Computed values

Calculations on the third transition state in the aqueous cleavage of the Si-Sb bond of SiH2(OH)-SbH2 (a cluster model of antimony-doped silicon) by OH⁻ (3 further explicit waters, etchant at 1 mol/L, associative path; at this point: H transfer) with B3LYP-D4/C-PCM yield a Si-Sb distance (bond to the leaving group) of 4.235 Å and a magnitude of the imaginary frequency of 1186 cm-1.
Calculations on the second transition state in the aqueous oxidation of the Si-Sb bond of SiH2(OH)-SbH2 (a cluster model of antimony-doped silicon) by H2O2 (3 further explicit waters, etchant at 1 mol/L, multistep oxidation; at this point: Si-Sb breaks) with B3LYP-D4/C-PCM yield a Si-Sb distance (bond to the leaving group) of 3.536 Å and a magnitude of the imaginary frequency of 48 cm-1.